[r²SCAN+U] Rb2ZnMnF6 (Fm-3m, no. 225): total magnetic moment per atom = 0.00 Bohr magnetons per atom
[r2SCAN meta-GGA] V4FeGe3 (I4/mcm): total magnetic moment per atom = 0.36 Bohr magnetons per atom
[r²SCAN+U+rVV10] In3Cr2Br9 (P3m1, no. 156): total magnetic moment per atom = 0.21 Bohr magnetons per atom
[r²SCAN+U+rVV10] CsBiCrCl6 (C2, no. 5): total magnetic moment per atom = 0.44 Bohr magnetons per atom